DFT results

1. Br1 Cl2 Rb3 (space group #123): DFT (PBEsol) (∂E$_{g}$/∂T)_V at T ≈ 300 K (fixed cell) -1.594 meV/K, PBEsol high-frequency dielectric constant 2.8, total (electronic + ionic) dielectric constant calculated with PBEsol 8.0, average polar phonon energy (PBEsol) 19 meV